Calculated properties

| Crystal | Space group | Case | Functional | Result |
|---|---|---|---|---|
| GaAlP2 | R3m | +1.5% (0001) biaxial strain, out-of-plane dimension fixed | DFT (PBEsol) | energy relative to the unstrained cell 5.816 meV/atom; mean in-plane stress, positive in tension 2.994 GPa |
| CdZn3O4 | P-4m2 | uniaxial strain ∥ [001]: +0.5% | DFT (PBEsol) | energy relative to the unstrained cell 0.049 meV/atom; uniaxial stress, positive in tension 0.247 GPa |
| Cs3RbTe2 | P-4m2 | -0.75% equibiaxial strain in (001) | r²SCAN+D3(BJ) | energy relative to the unstrained cell 0.356 meV/atom; mean in-plane stress, positive in tension -0.135 GPa |
| PbTe | P6_3/mmc | uniaxial strain ∥ [11-20]: -0.8% | DFT (PBEsol) | energy relative to the unstrained cell 0.199 meV/atom; uniaxial stress, positive in tension -0.230 GPa |